Simulation summary

According to r2SCAN on HSE06 geometries, N on O's site next to interstitial Li in monoclinic HfO2 (space group P21/c) (charge +1, spin 1/2, on the O site with 3 Hf at a mean 2.08 Å, about C1 symmetry, nucleus: O with 3 Hf at 2.05 to 2.14 Å, 2.81 Å from the atom with the most spin) (remark: this charge is never the stable one) has a quadrupole coupling eQVzz/h of ¹⁷O of 0.66 MHz and a net spin on the atom (in its Voronoi cell) of 0.038 electrons.

At the HSE06-D3(BJ)//r2SCAN+rVV10 level, the reaction O-SiH2Me* + H2O → O-SiHMe(OH)* + H2 (co-reactant's ligand exchange; following O-H* + SiH3Me → O-SiH2Me* + H2; the grafted Si is bonded to one O of the surface) on amorphous SiO2 with a surface OH density of 4.1 nm⁻² (1.45 nm² cell) (remark: one patch of a glass that a learned potential made) shows a calculated gap of the thin slab with its surface states (before the step) of 7.13 eV, a highest occupied level of the slab (before the step, relative to vacuum) of -8.93 eV, a lowest unoccupied level of the slab (before the step, relative to vacuum) of -1.80 eV, a calculated gap of the thin slab with its surface states (at the transition state) of 5.79 eV, a calculated gap of the thin slab with its surface states (after the step, with any gaseous product gone) of 6.96 eV and a highest occupied level of the slab (after the step, with any gaseous product gone, relative to vacuum) of -8.41 eV.